alpha-AlAgO2, +1.5% equibiaxial strain in (10-10) by PBEsol on HSE06 bands + spin-orbit coupling -> electron mobility at 300 K (mean over directions) 113.8 cm²/(V s), electron mobility at 300 K (in the strained plane, on average) 137.7 cm²/(V s), electron mobility at 300 K (normal to the strained plane) 66.09 cm²/(V s), hole mobility at 300 K (mean over directions) 14.37 cm²/(V s), hole mobility at 300 K (in the strained plane, on average) 11.74 cm²/(V s), hole mobility at 300 K (normal to the strained plane) 19.64 cm²/(V s)
tetragonal Si3Ge2Sn (space group I-4m2), under uniaxial strain of -1.2% in the [001] direction by PBEsol on HSE06 bands + spin-orbit coupling (remark: doubtful) -> electron mobility at 300 K (mean over directions) 704.8 cm²/(V s), electron mobility at 300 K (along the stress) 90.23 cm²/(V s), electron mobility at 300 K (across the stress, on average) 1012 cm²/(V s)